Crystal & Space group & Method & Compression modulus [GPa] \\
\hline
Al3CoTa2 & R-3m & WC & 186 \\
S5TaV & P-1 & r2SCAN & 44 \\
Cl4TeW & P-1 & rVV10 & 14 \\
Cd2InKS2Se2 & Fmm2 & PET-OMat-S+D3(BJ) (machine-learned potential) & 29 \\